Simulation summary

r²SCAN + spin-orbit coupling run on ZrHf2N4 (Cmcm, no. 63), free holes (remark: The undoped crystal's own electrons and holes change the coefficient by 10 μV/K or more up to 10¹⁸ per cm³ at 300 K, up to 10¹⁹ at 600 K and up to 10²⁰ at 900 K, and the second set's often at heavier doping and lower temperature too. Those values, of which some even have their sign reversed, hang on the gap, and on giving electrons and holes the same relaxation time. r2SCAN usually makes a gap too narrow. HSE06 gives these bands a gap of 0.72 eV) finished: Seebeck coefficient α for a doping density of 1e+18/cm³ at 600 K = -60 μV/K, Seebeck coefficient α for a doping density of 1e+19/cm³ at 600 K = 143 μV/K, Seebeck coefficient α for a doping density of 1e+20/cm³ at 600 K = 236 μV/K, Seebeck coefficient α for a doping density of 1e+21/cm³ at 600 K = 82 μV/K
r²SCAN + spin-orbit coupling run on proustite (silver orthothioarsenite), free holes finished: Seebeck coefficient α for a doping density of 1e+18/cm³ at 600 K = 518 μV/K, Seebeck coefficient α for a doping density of 1e+19/cm³ at 600 K = 322 μV/K, Seebeck coefficient α for a doping density of 1e+20/cm³ at 600 K = 143 μV/K, Seebeck coefficient α for a doping density of 1e+21/cm³ at 600 K = 36 μV/K